First-principles data

Task: estimate the rev-vdW-DF2 result for 4H-Au (P63/mmc) (remark: doubtful).
Answer: mean Fermi speed 13.21 10⁵ m/s

Task: estimate the GW (G0W0 from PBE) result for orthorhombic SiGe (Pmma, #51) (-0.8% uniaxial strain along [001]).
Answer: calculated band gap E$_{g}$ 0.89 eV
Experimentally, Si0.5Ge0.5 (alloy, amorphous) has an optical gap of 1.43 eV (film, hydrogenated a-Si,Ge:H, about 50 at.% Ge, magnetron sputtered, Tauc plot).